{"formula": "SrMg₅P₄", "sg": "P3̄m1", "case": "(112̄0) facet, 4.2 Å film", "xc": "HSE06", "surface energy [J m⁻²]": 0.81}
{"formula": "NbPd", "sg": "P4/mmm", "case": "(101) facet, 13.8 Å film", "xc": "PBEsol", "surface energy [J m⁻²]": 2.23}
{"formula": "NiCu3", "sg": "P4/mmm", "case": "(110) surface, 3.5 Å film", "xc": "PET-OMat-S (machine-learned potential)", "surface energy [J m⁻²]": 1.82}
{"formula": "Ir4RhAl5", "sg": "P4/mmm", "case": "(110) surface, 8.5 Å film", "xc": "r2SCAN", "surface energy [J m⁻²]": 2.11}